Q: What does r2SCAN meta-GGA give for Cu4BaS4(110) surface (I4/m)?
A: The work function is 3.3 eV.